Within r²SCAN, AuPd6Pt (space group Fm-3m) is found to have a dimensionless electron–phonon coupling λ_el-ph of 0.349 and an electronic mean free path at T = 300 K of 7.297 nm.
Within PBEsol, Cu5Nb (space group F-43m) (keeping the ZrCu5 lattice) (remark: doubtful) is found to have a dimensionless electron–phonon coupling λ_el-ph of 0.316 and an electronic mean free path at T = 300 K of 3.897 nm.
Within r²SCAN, SnAuIn (space group F-43m) (remark: doubtful: two programs disagree under PBEsol) is found to have a dimensionless electron–phonon coupling λ_el-ph of 0.469.
TaMoPt2 (space group Cmmm) was studied in r²SCAN (remark: doubtful), where its dimensionless electron–phonon coupling λ_el-ph equals 0.579 and its electronic mean free path at T = 300 K equals 5.701 nm.
AuRu2Sc3 (space group Cmmm) was studied in r²SCAN, where its dimensionless electron–phonon coupling λ_el-ph equals 0.092 and its electronic mean free path at T = 300 K equals 34.76 nm.
ZnCoRuHf (space group F-43m) was studied in r²SCAN, where its dimensionless electron–phonon coupling λ_el-ph equals 0.446 and its electronic mean free path at T = 300 K equals 4.326 nm.
Within r²SCAN, V6CN5 (space group Amm2) (keeping the Ta6CN5 lattice) is found to have a dimensionless electron–phonon coupling λ_el-ph of 0.274 and an electronic mean free path at T = 300 K of 5.945 nm.
ZnCuCa (space group Imma) was studied in r²SCAN, where its dimensionless electron–phonon coupling λ_el-ph equals 0.472 and its electronic mean free path at T = 300 K equals 6.644 nm.
Within r²SCAN, SnLiIn (space group F-43m) is found to have a dimensionless electron–phonon coupling λ_el-ph of 1.116 and an electronic mean free path at T = 300 K of 4.637 nm.
VNbN2 (space group Pmc21) was studied in PBEsol (remark: doubtful), where its dimensionless electron–phonon coupling λ_el-ph equals 0.097 and its electronic mean free path at T = 300 K equals 19.84 nm.
Hf2CuGa (space group Fm-3m) was studied in r²SCAN, where its dimensionless electron–phonon coupling λ_el-ph equals 0.194 and its electronic mean free path at T = 300 K equals 8.268 nm.
Within PBEsol, TiSc2N2 (space group Immm) (keeping the Sc2ZrN2 lattice) is found to have a dimensionless electron–phonon coupling λ_el-ph of 0.473 and an electronic mean free path at T = 300 K of 3.414 nm.
Ta6CN5 (space group Amm2) was studied in r²SCAN, where its dimensionless electron–phonon coupling λ_el-ph equals 0.279 and its electronic mean free path at T = 300 K equals 13.50 nm.
Mo5Ti (space group C2/m) was studied in PBEsol, where its dimensionless electron–phonon coupling λ_el-ph equals 0.272 and its electronic mean free path at T = 300 K equals 13.96 nm.
Within PBEsol, B19 AuCd (space group Pmma) is found to have a dimensionless electron–phonon coupling λ_el-ph of 0.403 and an electronic mean free path at T = 300 K of 15.10 nm.
Within PBEsol, TaB3 (space group C2/m) (keeping the VB3 lattice) is found to have a dimensionless electron–phonon coupling λ_el-ph of 0.149 and an electronic mean free path at T = 300 K of 41.56 nm.
Within r²SCAN, CdAgCa2 (space group Fm-3m) (keeping the Ca2AgIn lattice) is found to have a dimensionless electron–phonon coupling λ_el-ph of 0.373 and an electronic mean free path at T = 300 K of 8.799 nm.
Within r²SCAN, Sr2ZrAlO6 (space group Fm-3m) is found to have a dimensionless electron–phonon coupling λ_el-ph of 0.151 and an electronic mean free path at T = 300 K of 6.753 nm.
MgTiAuCu (space group F-43m) (on the lattice of MgTiAuAg) was studied in PBEsol, where its dimensionless electron–phonon coupling λ_el-ph equals 0.459 and its electronic mean free path at T = 300 K equals 3.678 nm.
InNi4Zr (space group F-43m) was studied in r²SCAN, where its dimensionless electron–phonon coupling λ_el-ph equals 0.427 and its electronic mean free path at T = 300 K equals 4.044 nm.
Within r²SCAN, rock-salt TaC (space group Fm-3m) (remark: doubtful) is found to have a dimensionless electron–phonon coupling λ_el-ph of 0.984 and an electronic mean free path at T = 300 K of 3.599 nm. Experimentally, TaC (Fm-3m) has an electron–phonon coupling constant of 0.62.
Ag (space group Fm-3m) (+0.75% biaxial strain in the (110) plane) was studied in r²SCAN, where its dimensionless electron–phonon coupling λ_el-ph equals 0.146 and its electronic mean free path at T = 300 K equals 47.78 nm. When unstrained Ag (Fm-3m) is measured, the electron–phonon coupling constant is 0.13 (recommended thermodynamic lambda).
TiSn2 (space group Fddd) was studied in PBEsol, where its dimensionless electron–phonon coupling λ_el-ph equals 0.228 and its electronic mean free path at T = 300 K equals 11.01 nm.
Cu3Al5 (space group Cmm2) was studied in PBEsol, where its dimensionless electron–phonon coupling λ_el-ph equals 0.344 and its electronic mean free path at T = 300 K equals 13.86 nm.